Computed values

## β-Si<sub>3</sub>N<sub>4</sub>(0001) surface with 6.0 NH<sub>2</sub> groups and 6.0 NH groups per nm², etch step (*N)HfF3 + HF(g) + H2O(g) → *NH + HfF4(g) + H2O(g) (HF breaking the last Hf-N back bond, with H2O as the proton's relay; once the site has reacted with 2 HF; Hf in place of the reacting Si atom; the site also has a dative bond to *NH2), 1.50 nm² surface cell
HSE06-D3(BJ)//r2SCAN+rVV10 results
calculated gap of the thin slab with its surface states (before the step): 4.71 eV
highest occupied level of the slab (before the step, relative to vacuum): -5.71 eV
lowest unoccupied level of the slab (before the step, relative to vacuum): -1.01 eV
calculated gap of the thin slab with its surface states (after the step, with any gaseous product gone): 4.17 eV
highest occupied level of the slab (after the step, with any gaseous product gone, relative to vacuum): -4.90 eV
lowest unoccupied level of the slab (after the step, with any gaseous product gone, relative to vacuum): -0.73 eV

## amorphous SiO<sub>2</sub> surface with 4.1 fluorine atoms per square nanometer, etch step (*O)2SiF2 + HF(g) → (*O)SiF3 + *OH (HF breaking the Si-O back bond; once the site has reacted with 1 HF), site: Si, initial bonds: F 1.56 Å, F 1.57 Å, O 1.60 Å, O 1.60 Å, bond broken: 1.60 Å, cell area: 1.45 nm²
r2SCAN+rVV10 results
remark: one edge is a state of the slab's back; one patch of a glass that a learned potential made; one site of one small amorphous model; the surface is metastable, as it has a lower form
calculated gap of the thin slab with its surface states (before the step): 6.51 eV
calculated gap of the thin slab with its surface states (at the transition state): 6.55 eV
calculated gap of the thin slab with its surface states (with the products adsorbed): 6.51 eV

## GaN(10-10) surface with one NH<sub>2</sub> bonded to each topmost Ga atom and one H to each topmost N atom, reaction N-H* + GaCl3 → N-GaCl2* + HCl (first ligand exchange), 0.99 nm² supercell
HSE06-D3(BJ)//r2SCAN+rVV10 results
calculated gap of the thin slab with its surface states (before the step): 3.57 eV
highest occupied level of the slab (before the step, relative to vacuum): -5.72 eV
lowest unoccupied level of the slab (before the step, relative to vacuum): -2.15 eV
calculated gap of the thin slab with its surface states (after the step, with any gaseous product gone): 3.58 eV
highest occupied level of the slab (after the step, with any gaseous product gone, relative to vacuum): -7.12 eV
lowest unoccupied level of the slab (after the step, with any gaseous product gone, relative to vacuum): -3.54 eV

## ZrO<sub>2</sub>(-111) (monoclinic, clean surface), etch step ClF3(g) → ClF2 (on 1 O) + F (on 1 Zr) (ClF3 breaking its Cl-F bond), 1.33 nm² surface cell
HSE06-D3(BJ)//r2SCAN+rVV10 results
remark: other bonds change too
calculated gap of the thin slab with its surface states (at the transition state): 3.87 eV

## chlorinated α-Al<sub>2</sub>O<sub>3</sub>(0001) carrying 5.1 terminal Cl and 5.1 μ-OH groups per nm², reaction O-H* + ZrCl4 → O-ZrCl3* + HCl (first ligand exchange), 1.37 nm² supercell
HSE06-D3(BJ)//r2SCAN+rVV10 results
calculated gap of the thin slab with its surface states (before the step): 6.88 eV
highest occupied level of the slab (before the step, relative to vacuum): -9.46 eV
lowest unoccupied level of the slab (before the step, relative to vacuum): -2.58 eV
calculated gap of the thin slab with its surface states (after the step, with any gaseous product gone): 4.40 eV
highest occupied level of the slab (after the step, with any gaseous product gone, relative to vacuum): -8.53 eV
lowest unoccupied level of the slab (after the step, with any gaseous product gone, relative to vacuum): -4.13 eV

## slab of Ge(111) whose top-layer atoms are each capped with one Br, etch step (*Ge)2GeBr2 → the surface without it + GeBr2(g) (GeBr2 leaving; once the site has reacted with 1 HBr), 1.25 nm² surface cell
HSE06-D3(BJ)//r2SCAN+rVV10 results
remark: includes the relief of any strain from the step before; includes the strain of a crowded layer; its k-points omit Γ, so the gap may be too wide
calculated gap of the thin slab with its surface states (after the step, with any gaseous product gone): 0.51 eV
highest occupied level of the slab (after the step, with any gaseous product gone, relative to vacuum): -6.13 eV
lowest unoccupied level of the slab (after the step, with any gaseous product gone, relative to vacuum): -5.62 eV

## slab of Si(110) whose top-layer atoms are each capped with one H, etch step (*Si)(*SiH)Si(OH)2 + H2O(g) + H2O(g) → (*SiH)Si(OH)3 + *SiH + H2O(g) (H2O breaking the Si-Si back bond, with a second H2O as the proton's relay; once the site has reacted with 1 H2O), 1.25 nm² surface cell
HSE06-D3(BJ)//r2SCAN+rVV10 results
remark: its k-points omit Γ, so the gap may be too wide; the relay never takes the proton; the saddle covers only a later part of the step
calculated gap of the thin slab with its surface states (at the transition state): 2.54 eV

## Cl-terminated Si<sub>0.5</sub>Ge<sub>0.5</sub>(100)-(2×1) with one Cl per dimer atom, etch step (*Si)SiCl3 → *SiCl + SiCl2(g) (SiCl2 leaving; once the site has reacted with 2 Cl2), Si centre, initial d(Si–Cl) = 2.05, 2.05, 2.06 Å, d(Si–Si) = 2.46 Å, breaking the bonds initially 2.06 and 2.46 Å long, 1.22 nm² cell
HSE06-D3(BJ)//r2SCAN+rVV10 results
remark: includes the strain of a crowded layer; its k-points omit Γ, so the gap may be too wide; may include the relief of strain in an etched pit; one random arrangement of the alloy
calculated gap of the thin slab with its surface states (after the step, with any gaseous product gone): 2.03 eV
highest occupied level of the slab (after the step, with any gaseous product gone, relative to vacuum): -6.67 eV
lowest unoccupied level of the slab (after the step, with any gaseous product gone, relative to vacuum): -4.64 eV